## PbPtO4 (space group P2/m, no. 10)
DFT-HSE06 results
remark: doubtful
computed band gap: 1.20 eV

## Hf3Zr3PtPd (space group R3)
DFT-r2SCAN results
elastic constant C33: 160.4 GPa
elastic constant C44: 46.16 GPa
Poisson's ratio (Hill average): 0.397
longitudinal speed of sound in a polycrystal: 3.900 km/s
transverse speed of sound in a polycrystal: 1.612 km/s
elastic Debye temperature: 200.2 K